Task: estimate the r2SCAN result for the neutral V_O defect in CaLaMnNbO6 [#7].
Answer: change of the net moment by a vacancy 0.00 μB

Q: What does r2SCAN give for the neutral V_Fe defect in Sm2FeIr3 intermetallic [#166] (remark: 4f moments left out)?
A: The change of the net moment by a vacancy is 3.03 μB.

Task: estimate the r2SCAN+rVV10 result for the neutral V_Cu defect in Cu2Ga2STe3 [#5].
Answer: change of the net moment by a vacancy 0.00 μB

Task: estimate the r2SCAN result for a neutral Ge vacancy in Zr3GeN2 [P63/mmc].
Answer: change of the net moment by a vacancy 0.00 μB

Q: What does r2SCAN give for a neutral Co vacancy in Zr6Co7Al16 [Fm-3m]?
A: The change of the net moment by a vacancy is 0.03 μB.

Q: What does r2SCAN give for the neutral V_In defect in sodium indium sulfide NaInS2 [#166]?
A: The change of the net moment by a vacancy is 1 μB.

Q: What does r2SCAN give for the neutral V_Ga defect in gold gallium antimonide Au4Ga3Sb3 [#156]?
A: The change of the net moment by a vacancy is 0.00 μB.

Task: estimate the r2SCAN result for the neutral V_O defect in bismuth iridium oxide BiIr2O6 [#162].
Answer: change of the net moment by a vacancy 0.00 μB

Task: estimate the r2SCAN+U result for the neutral v_O defect in thallium vanadium oxide TlV4O10 [#12].
Answer: change of the net moment by a vacancy 2 μB

Q: What does r2SCAN give for the neutral V_O defect in potassium copper oxide KCuO [#139]?
A: The change of the net moment by a vacancy is 0.00 μB.

Q: What does r2SCAN+rVV10 give for the neutral V_Zn defect in magnesium zinc sulfide MgZn2S3 [#36]?
A: The change of the net moment by a vacancy is 0.00 μB.

Q: What does r2SCAN give for a neutral O vacancy in NaSr2Nb2O7 [I4/mmm]?
A: The change of the net moment by a vacancy is 0.03 μB.

Q: What does r2SCAN give for the neutral V_Mo defect in β′-Gd2Mo3O12?
A: The change of the net moment by a vacancy is 0.00 μB.

Q: What does r2SCAN give for the neutral v_C defect in vanadium gallium carbide V4GaC3 [#194]?
A: The change of the net moment by a vacancy is 0.00 μB.

Task: estimate the r2SCAN result for the neutral V_C defect in hafnium zirconium carbide Hf2ZrC3 [#164].
Answer: change of the net moment by a vacancy 0.00 μB

Q: What does r2SCAN give for a neutral S vacancy in Zn2SiS4 [I-42m]?
A: The change of the net moment by a vacancy is 0.00 μB.

Q: What does r2SCAN give for the neutral V_S defect in silver zinc gallium sulfide AgZn2GaS4 [#121]?
A: The change of the net moment by a vacancy is 0.00 μB.

Q: What does r2SCAN+rVV10 give for a neutral Al vacancy in Ga7AlSb8 [F-43m]?
A: The change of the net moment by a vacancy is 0.00 μB.

Q: What does r2SCAN+rVV10 give for the neutral V_Te defect in rubidium copper tantalum telluride Rb2CuTaTe4 [#70]?
A: The change of the net moment by a vacancy is 0.00 μB.

Task: estimate the r2SCAN result for the neutral v_N defect in titanium vanadium nitride TiVN2 [#123].
Answer: change of the net moment by a vacancy 0.00 μB

Task: estimate the r2SCAN result for the neutral V_O defect in barium copper oxide BaCu2O2 [#141].
Answer: change of the net moment by a vacancy 0.00 μB

Task: estimate the r2SCAN result for the neutral V_O defect in bismuth oxide BiO2 [#15].
Answer: change of the net moment by a vacancy 0.00 μB

Q: What does r2SCAN give for a neutral S vacancy in Cu2ZnGeTe2S2 [P1]?
A: The change of the net moment by a vacancy is 0.00 μB.

Q: What does r2SCAN give for the neutral V_O defect in barium gallium oxide Ba3Ga2O6 [#139]?
A: The change of the net moment by a vacancy is 0.00 μB.

Q: What does r2SCAN give for the neutral V_O defect in Bi3O7Sb [#2]?
A: The change of the net moment by a vacancy is 0.00 μB.

Q: What does r2SCAN give for the neutral V_Zn defect in chalcopyrite GeSb2Zn?
A: The change of the net moment by a vacancy is 0.00 μB.

Q: What does r2SCAN+rVV10 give for the neutral V_In defect in praseodymium indium telluride Pr2InTe [#63] (remark: 4f moments left out)?
A: The change of the net moment by a vacancy is 0.00 μB.

Q: What does r2SCAN give for the neutral V_Sn defect in tin telluride Sn3Te4 [#166]?
A: The change of the net moment by a vacancy is 0.00 μB.

Q: What does r2SCAN give for a neutral N vacancy in Ga3SiCN3 [P3m1]?
A: The change of the net moment by a vacancy is 1 μB.

Task: estimate the r2SCAN result for the neutral V_Cu defect in Pt2CuIn intermetallic [#123].
Answer: change of the net moment by a vacancy 0.00 μB

Task: estimate the r2SCAN result for a neutral O vacancy in NaWO3 [Pm-3m].
Answer: change of the net moment by a vacancy 0.00 μB

Task: estimate the PBEsol result for a neutral N vacancy in Cr3GeN [P-421m].
Answer: change of the net moment by a vacancy -1.73 μB